DFT (r2SCAN) gives Ti at the Σ7 (321)[-111] symmetric tilt grain boundary in bcc Mo (one solute atom per 0.93 nm²) (remark: not checked against measurements) a free-surface segregation energy, ΔE_seg^FS, relative to substitutional solute in bulk Mo, for the lowest-energy site on either fracture surface (negative = segregation favored) of -0.05 eV.